DFT results

Formula, Space group, Case, Functional, Remark, Result
(0001)-oriented hexagonal Au2Ga2Sn surface, "P6_3/mmc, hexagonal", 6.4 Å thick, HSE06, doubtful, WF 4.27 eV
CaScSe2, -, "(100)-oriented film, slab thickness ca. 8 Å, Miller indices {110} referred to the underlying cubic lattice", WC, -, DOS near E_F (about ±0.2 eV) 0.404 states/eV per atom
(11-20)-oriented 4H-silver surface, -, 7.2 Å thick, SCAN+rVV10, doubtful, DOS near E_F (about ±0.2 eV) 0.195 states/eV per atom
trigonal Mg4Au2Ag3, "P-3m1, trigonal", -, r2SCAN+D3(BJ)-ATM+SOC, -, DOS near E_F (about ±0.4 eV) 0.262 states/eV per atom
cubic copper aluminate (CuAl2O4), "Fd-3m, cubic", "substitutional sulfur on the oxygen site, 1 of 16 replaced", PBEsol, -, lattice constant a 8.177 Å; avg. dopant–NN distance (4 neighbors) 2.281 Å; volume change per atom 3.539 %
(10-10)-oriented hexagonal Hf3Co2Zn3 surface, "P-62m, hexagonal", 17.4 Å thick, r²SCAN, -, WF 3.90 eV
(110)-oriented orthorhombic ZrAuGa surface, "Pnma, orthorhombic", 5.2 Å thick, HSE06, -, calculated energy gap 0.00 eV
monoclinic In6GaAlN8, "Pm, monoclinic", "neutral indium vacancy defect (site 4 of 6), 32-atom supercell, referenced to the pure elements", SCAN+rVV10, doubtful: it includes the strain energy of another functional's geometry, formation energy E_f 6.09 eV
orthorhombic Hf5C4N, "Immm, orthorhombic", -, HSE06, -, DOS near E_F (about ±0.2 eV) 0.112 states/eV per atom
tetragonal Rb2TeBr4I2, "I4/m, tetragonal", "neutral antisite tellurium on the iodine sublattice, 36-atom supercell", GAM, -, net spin magnetisation per cell 1.002 μ_B; largest atomic spin magnetic moment 0.390 μ_B
(100)-oriented tetragonal BaAu2GaAl surface, "P4/nmm, tetragonal", 4.6 Å thick, r²SCAN, -, calculated energy gap 0.00 eV
(11-20)-oriented trigonal MgYPt2Si2 surface, "P-3m1, trigonal", 4.2 Å thick, HSE06, -, DOS near E_F (about ±0.2 eV) 0.452 states/eV per atom